Simulation summary

Task: estimate the r2SCAN result for an O atom (bonded to 4 Ga; 3.16 Å from the defect) at an O vacancy (charge 0; the missing O was bonded to 1 In and 2 Ga; nearest metals In at 1.3 Å, Ga at 1.6 Å, In at 3.5 Å, Ga at 3.5 Å and Ga at 3.5 Å) in a-In-Ga-O (cation ratio In:Ga = 1:1) (remark: such values missed their lab check; a learned potential made the glass; includes a lasting rearrangement of the glass).
Answer: nuclear quadrupole coupling constant C_Q of ¹⁷O -4.14 MHz and η_Q 0.09

Task: estimate the r2SCAN result for an O atom (bonded to 1 In, 1 Ga and 1 Zn; 3.06 Å from the defect) at interstitial H (charge -1; as H on metal; nearest metals Zn at 1.7 Å, In at 2.0 Å, In at 2.8 Å, Zn at 3.1 Å and Ga at 3.4 Å) in amorphous In-Ga-Zn-O (In:Ga:Zn = 1:1:2) (remark: such values missed their lab check; a learned potential made the glass; usually not the lowest form at this charge).
Answer: nuclear quadrupole coupling constant C_Q of ¹⁷O 3.95 MHz and η_Q 0.87

Task: estimate the HSE06 on r2SCAN geometries result for an O atom (bonded to 1 In and 3 Zn at 1.92 to 2.22 Å) in a-In-Zn-O (cation ratio In:Zn = 1:2) (defect-free, quenched sample 6) (remark: such values missed their lab check; a learned potential made the glass).
Answer: nuclear quadrupole coupling constant C_Q of ¹⁷O -2.08 MHz

Task: estimate the HSE06 on r2SCAN geometries result for an O atom (bonded to 1 In, 1 Ga and 1 Zn at 1.83 to 2.06 Å) in amorphous In-Ga-Zn-O (In:Ga:Zn = 1:3:2) (defect-free, quenched sample 6) (remark: such values missed their lab check; a learned potential made the glass).
Answer: nuclear quadrupole coupling constant C_Q of ¹⁷O 6.26 MHz

Q: What does HSE06 on r2SCAN geometries give for an O atom (bonded to 3 In and 1 Zn; 3.53 Å from the defect) at interstitial H (charge -1; as a hydroxyl; nearest metals In at 2.3 Å, Zn at 2.4 Å, In at 2.5 Å, In at 2.7 Å and In at 2.9 Å) in amorphous In-Ga-Zn-O (In:Ga:Zn = 10:1:1) (remark: such values missed their lab check; a learned potential made the glass; it may ionize in a larger cell; metals trap two of the electrons, and in HSE06 such forms are almost never as stable as charge +1; includes a lasting rearrangement of the glass)?
A: The nuclear quadrupole coupling constant C_Q of ¹⁷O is -3.15 MHz.

Q: What does HSE06 on r2SCAN geometries give for an O atom (bonded to 1 In and 2 Ga; 3.49 Å from the defect) at an O vacancy (charge 0; the missing O was bonded to 3 Ga; nearest metals Ga at 1.4 Å, Ga at 1.7 Å, Ga at 2.4 Å, Ga at 3.5 Å and In at 3.6 Å) in amorphous In-Ga-Zn-O (In:Ga:Zn = 1:4:1) (remark: such values missed their lab check; a learned potential made the glass)?
A: The nuclear quadrupole coupling constant C_Q of ¹⁷O is 4.19 MHz.

Task: estimate the LAK on r2SCAN geometries result for an O atom (bonded to 4 In; 3.61 Å from the defect) at an O vacancy (charge 0; the missing O was bonded to 3 In; nearest metals In at 1.7 Å, In at 1.9 Å, In at 2.0 Å, In at 3.6 Å and Zn at 3.7 Å) in amorphous In-Ga-Zn-O (In:Ga:Zn = 3:1:1) (remark: such values missed their lab check; a learned potential made the glass; the sign means little, as η is near 1).
Answer: nuclear quadrupole coupling constant C_Q of ¹⁷O -1.55 MHz

Task: estimate the r2SCAN result for an O atom (bonded to 2 In and 1 Zn; to 3 In and 1 Zn without the defect; 3.96 Å from the defect) at an O vacancy (charge +2; the missing O was bonded to 2 In and 1 Zn; nearest metals Zn at 2.3 Å, In at 2.5 Å, In at 2.9 Å, Zn at 3.2 Å and In at 3.2 Å) in a-In-Zn-O (cation ratio In:Zn = 5:1) (remark: such values missed their lab check; a learned potential made the glass).
Answer: nuclear quadrupole coupling constant C_Q of ¹⁷O -3.83 MHz and η_Q 0.66

Task: estimate the HSE06 on r2SCAN geometries result for an O atom (bonded to 2 In, 1 Ga and 1 Zn at 1.89 to 2.49 Å) in amorphous In-Ga-Zn-O (In:Ga:Zn = 3:2:1) (defect-free, quenched sample 3) (remark: such values missed their lab check; a learned potential made the glass; the sign means little, as η is near 1).
Answer: nuclear quadrupole coupling constant C_Q of ¹⁷O 2.51 MHz

Task: estimate the LAK on r2SCAN geometries result for an O atom (bonded to 1 In and 3 Zn; 2.96 Å from the defect) (the higher in coupling of 2 such) at an O vacancy (charge +2; the missing O was bonded to 2 In and 2 Zn; nearest metals Zn at 2.3 Å, Zn at 2.4 Å, In at 2.4 Å, In at 2.7 Å and Zn at 2.9 Å) in a-In-Zn-O (cation ratio In:Zn = 1:5) (remark: such values missed their lab check; a learned potential made the glass; the sign means little, as η is near 1).
Answer: nuclear quadrupole coupling constant C_Q of ¹⁷O -1.19 MHz

Task: estimate the r2SCAN result for an O atom (bonded to 1 Ga and 3 Zn at 1.84 to 2.05 Å) in a-Ga-Zn-O (cation ratio Ga:Zn = 1:5) (defect-free, quenched sample 3) (remark: such values missed their lab check; a learned potential made the glass).
Answer: nuclear quadrupole coupling constant C_Q of ¹⁷O -3.14 MHz and η_Q 0.17

Task: estimate the r2SCAN result for an O atom (bonded to 2 Ga and 1 Zn at 1.85 to 2.11 Å) in amorphous Ga-Zn oxide (Ga:Zn = 1:1) (defect-free, quenched sample 6) (remark: such values missed their lab check; a learned potential made the glass).
Answer: nuclear quadrupole coupling constant C_Q of ¹⁷O 5.03 MHz and η_Q 0.47

Task: estimate the HSE06 on r2SCAN geometries result for an O atom (bonded to 2 In and 1 Ga at 1.80 to 2.11 Å) in a-In-Ga-O (cation ratio In:Ga = 2:1) (defect-free, quenched sample 6) (remark: such values missed their lab check; a learned potential made the glass).
Answer: nuclear quadrupole coupling constant C_Q of ¹⁷O 5.95 MHz

Q: What does LAK on r2SCAN geometries give for an O atom (bonded to 2 Ga and 1 Zn; 3.10 Å from the defect) at an O vacancy holding two H (charge +2; as one H on metal and a hydroxyl; the missing O was bonded to 2 Ga and 2 Zn; nearest metals Ga at 1.9 Å, Zn at 1.9 Å, Ga at 2.4 Å, Zn at 2.5 Å and Zn at 3.3 Å) in a-Ga-Zn-O (cation ratio Ga:Zn = 2:1) (remark: such values missed their lab check; a learned potential made the glass)?
A: The nuclear quadrupole coupling constant C_Q of ¹⁷O is 4.87 MHz.

Task: estimate the r2SCAN result for an O atom (of a hydroxyl; neighbours Ga at 1.83 Å (which has 4 O), Ga at 2.06 Å (5 O); H at 0.973 Å; 0.97 Å from the defect) at interstitial H (charge +1; as a hydroxyl; nearest metals Ga at 2.4 Å, Zn at 2.6 Å, Ga at 2.6 Å, Zn at 3.1 Å and Ga at 3.1 Å) in amorphous Ga-Zn oxide (Ga:Zn = 5:1) (remark: such values missed their lab check; a learned potential made the glass; includes a lasting rearrangement of the glass; the sign means little, as η is near 1).
Answer: nuclear quadrupole coupling constant C_Q of ¹⁷O 6.75 MHz and η_Q 0.95

Q: What does r2SCAN give for an O atom (bonded to 2 In and 2 Zn; 3.40 Å from the defect) at an O vacancy holding two H (charge +2; as one H on metal and a hydroxyl; the missing O was bonded to 3 In and 1 Zn; nearest metals Zn at 1.9 Å, In at 2.1 Å, In at 2.2 Å, Ga at 3.7 Å and In at 3.8 Å) in amorphous In-Ga-Zn-O (In:Ga:Zn = 2:1:2) (remark: such values missed their lab check; a learned potential made the glass)?
A: The nuclear quadrupole coupling constant C_Q of ¹⁷O is 1.10 MHz and the η_Q is 0.88.